compound, symmetry, system, method, remark, result, experiment
chalcopyrite AgAlS2, I-42d, "Hg_Ag, 1 of 8 replaced", GGA-PBEsol, -, calculated largest Eg near the Fermi energy 1.307 eV; calculated highest occupied to lowest unoccupied eigenvalue gap 0.000 eV, "undoped AgAlS2 (chalcopyrite, I-42d): band gap 3.13 eV"
In3GaP2As2, Fmm2, -, HSE, -, calculated largest Eg near the Fermi energy 1.008 eV; calculated highest occupied to lowest unoccupied eigenvalue gap 1.008 eV, -
rutile SnO2, -, "Cu_Sn, 1 of 8 replaced", r2SCAN+rVV10, doubtful, calculated largest Eg near the Fermi energy 1.053 eV, SnO2 (P42/mnm): band gap 3.5 eV (n-type electrode)
SiO2, P6_322, "Mg_Si, 1 of 12 replaced", HSE, -, calculated largest Eg near the Fermi energy 5.724 eV; calculated highest occupied to lowest unoccupied eigenvalue gap 0.778 eV; total spin magnetic moment of the cell 2 μB; maximum local spin moment 0.447 μB, "undoped SiO2 (quartz, P3121): band gap 9.0 eV (approximate)"
ordered In0.375Ga0.625N, Cm, -, r²SCAN, -, calculated largest Eg near the Fermi energy 1.130 eV; calculated highest occupied to lowest unoccupied eigenvalue gap 1.130 eV, -
Ba4AsSe2Cl, P2/m, -, HSE, -, calculated largest Eg near the Fermi energy 1.161 eV; calculated highest occupied to lowest unoccupied eigenvalue gap 1.161 eV, -
ordered Ge0.5Si2.5N4, I-4, "neutral V_Si (site 1 of 2), supercell of 28 atoms", GW (G0W0 from r2SCAN), -, calculated largest Eg near the Fermi energy 2.663 eV; calculated highest occupied to lowest unoccupied eigenvalue gap 1.319 eV, -
ZrO2, Pca21, "Cd substituting for Zr, 25% Cd", HSE, -, calculated largest Eg near the Fermi energy 3.095 eV; calculated highest occupied to lowest unoccupied eigenvalue gap 0.348 eV; total spin magnetic moment of the cell 2 μB; maximum local spin moment 0.731 μB, undoped ZrO2 (phase not stated): band gap 5.8 eV